Calculated properties

| formula | symmetry | case | method | remark | result |
|---|---|---|---|---|---|
| one B atom on suspended single-layer 1H-MoS₂ with one upper-face S replaced by O | - | - | rev-vdW-DF2 on r2SCAN+rVV10 geometries | r2SCAN+rVV10 missed the one such barrier measured; bonds of the sheet break open; partly strain, at r2SCAN+rVV10's lattice constant | energy relative to the free atom (at the transition state for passing through) -1.53 eV; energy relative to an adatom on the pristine sheet (at the transition state for passing through) 1.15 eV |
| rhombohedral perovskite LaAlO₃ | - | (N_O + Hf_Al) complex, charge 0, C1 symmetry, further mode above the host's phonon bands: the only one, largest on an O with 1 Al, 1 Hf and 2 La as neighbours | r²SCAN | the structure changed as it relaxed | harmonic wavenumber 832 cm-1 |
| In-Ga-Zn oxide (amorphous, 3:2:1 metal atomic ratio) | - | Zn atom (bonded to 5 O at 1.98 to 2.30 Å), pristine, quenched model 5 | LAK on r2SCAN geometries | such values missed their lab check; a learned potential made the glass | quadrupole coupling C_Q of ⁶⁷Zn 18.8 MHz |
| bare bixbyite In2O3(111) | - | Cl atom (bonded to 2 In of the surface) of reacted TiCl4 (split into Cl3Ti (on In and O) and Cl (on In)), coverage 0.56 per nm² | r2SCAN ΔSCF on r2SCAN+rVV10 geometries | its lab check passed, but had no case like this; other products may be lower | core-level Cl 2p3/2 binding energy (from the vacuum level of the adsorbate-free surface, calibrated to one measured line) 203.54 eV |
| a rearranged form of bare C54-TiSi2(001), after adsorbing 5.1 I per nm² | - | 1.57 nm² cell | r2SCAN+rVV10 | a rebuilt layer, which a real surface needn't reach; from a provisional projection | mean I-Ti ICOHP (added I bonded to 1 Ti) -3.57 eV; mean I-Ti bond order ICOBI (added I bonded to 1 Ti) 0.87 |
| Sb-decorated bcc Mo Σ3(110) twist GB | - | 0.84 nm² per solute atom | r²SCAN | not checked against measurements | free-surface segregation energy from a substitutional site in bulk Mo (negative if bound) (solute at its most stable site on either fracture surface) -2.76 eV |
| hexagonal WC | P6̄m2 | WC-type, (112̄2)[1̄1̄23] shear, other stress components relaxed | RPBE | the same calculation in r2SCAN missed its lab check | ideal shear strength (first peak of the true stress) 71.5 GPa |
| InAlP2 | P-4m2 | Na on In's site | r²SCAN | - | unpaired electrons (charge +1) 1; unpaired electrons (charge -1) 1; unpaired electrons (charge -2) 0.0; local moment on the Na atom (charge +1, in its PAW sphere) 0.00 μB; local moment on the Na atom (charge -1, in its PAW sphere) 0.01 μB |
| missing arsenic atom near the interface of In₀.₅Ga₀.₅As coherently grown on InP(001) | - | 3.7 Å into the In0.5Ga0.5As from interface 1, at a site bonded to 2 Ga + 2 In, Fermi level at the VBM of In0.5Ga0.5As, against grey As | HISS | one site in one model; not converged with the cell's size; not checked against measurements | formation energy (charge -1) 4.33 eV |
| monoclinic HfO2 | P21/c | As on O's site, threefold O site, charge +5, As relaxed off the site, like an interstitial beside a vacancy, no free-carrier scattering, 1e20 defects/cm³, 300 K, relaxation-time approximation | r2SCAN + T-matrix and Boltzmann transport | this method missed its lab check on dopants that give free carriers; the defect's scattering is probably a little low; the host's anharmonic force constants fit less well than usual | phonon frequency (below which 50% of the heat is carried) 2.0 THz; phonon mean free path (below which 50% of the heat is carried) 25 nm |
| wurtzite GaN | P63mc | P on N's site next to interstitial Ga, charge +3, Cs symmetry, local vibrational mode: the 2nd highest of 3, in a phonon gap | r²SCAN | its lab check passed, but had no case like this | harmonic wavenumber 441 cm-1 |
| hexagonal La2O3 | P-3m1 | F on O's site next to a vacancy of La, charge -3, spin 1/2, on the O site with 4 La at a mean 2.39 Å, about Cs symmetry | HSE | - | net spin on all the F atoms 0.07 electrons; net spin on all the La atoms 0.49 electrons; net spin on all the O atoms 0.44 electrons |